According to r2SCAN meta-GGA, PNO [P$\bar{4}$] has a relative total energy (I212121 phase taken as zero) of 108.7 meV per atom.